{"formula": "(100) Cu5Ge surface", "sg": "Cmmm", "case": "5.5 Å thick film", "xc": "DFT-PBEsol", "surface energy [J/m²]": 1.59}